Simulation summary

We ran SCAN+rVV10 on HfMoS4 in Pm and found that its atomic volume is 20 Å^3/atom.
We ran SevenNet-l3i5 (machine-learned potential) on MgCu2SiSeTe3 in Cm and found that its Hill shear modulus is 18.30 GPa, its VRH Young's modulus is 48.92 GPa, its VRH Poisson's ratio is 0.337, its isotropic aggregate VP is 3.875 km/s, its transverse wave speed cT in a polycrystalline solid is 1.924 km/s and its Debye temperature derived from elastic moduli is 214.5 K.
When Ta2Se3 in P21/m (+2.4% biaxial strain parallel to (100)) is calculated with HSE12s+SOC, the density of states within about 0.2 eV of the Fermi energy is 0.285 states/eV per atom.
When IrBa2O4 in I4/mmm (-1% uniaxial strain parallel to [110]) is calculated with MACE-MPA-0 (machine-learned potential), the lowest zone-centre optic mode frequency (negative when imaginary) is 79.64 cm-1.
When La2Cu2GeSn in P-6m2 is calculated with r2SCAN meta-GGA, the density of states within about 0.2 eV of the Fermi energy is 0.376 states/eV per atom, the free-carrier plasma energy in the ab plane is 2.448 eV and the resistivity–mean free path product in the basal plane is 42.52 10⁻¹⁶ Ω m².
When ZnCdGe in Cmcm is calculated with GGA-PBEsol (remark: doubtful: the cell's symmetry or starting geometry may have kept it from a lower structure), the lowest zone-centre optic mode frequency (negative when imaginary) is -75.80 cm-1.
When Au3Na2KC6 in C2/m is calculated with r2SCAN meta-GGA, the static εr is 8.
We ran DD-r2SCANH on V4I5Br3 in Cm (remark: not the ground state) and found that its theoretical bandgap energy is 4.0 eV.
We ran GGA-PBEsol on MgScCu4 in F-43m (-2% uniaxial strain along [111]) and found that its lowest zone-centre optic mode frequency (negative when imaginary) is 116.5 cm-1.
When V2CdO6 in Amm2 is calculated with SOGGA, the ΔHf is -2.0 eV per atom.
Experiment gives unstrained AlMn (τ, P4/mmm) an ordered moment of 1.94 μB (for Mn). When L10 AlMn (+1% uniaxial strain parallel to [100]) is calculated with r2SCAN+rVV10, the density of states within about 0.2 eV of the Fermi energy is 0.510 states/eV per atom, the average vF is 5.306 10⁵ m/s, the DOS spin polarization near EF is -45.76 %, the maximum local spin moment is 2.849 μ_B, the energy relative to the unstrained structure is 0.950 meV atom⁻¹ and the uniaxial stress (tension positive) is 2.093 GPa.
When Pt2Nb3Mo3 in R32 is calculated with GGA-PBEsol, the bulk modulus B0 is 251 GPa.
When TaPtGa in F-43m is calculated with PET-OMat-S (machine-learned potential), the ΔHf is -0.6 eV per atom.
When SnCdO3 in Cmcm is calculated with r2SCAN meta-GGA (remark: without LO-TO splitting), the highest Γ-point phonon frequency is 673 cm-1.
When BeCdSe2 in Pmc21 is calculated with GGA-PBEsol, the bulk modulus B0 is 63 GPa.
When Bi5SbWO12 in P1 is calculated with HSE06 hybrid DFT (remark: doubtful: it includes the strain energy of another functional's geometry), the ΔE_mix vs. R-3 Bi6WO12 and R-3 Sb6WO12 is -1.547 meV atom⁻¹.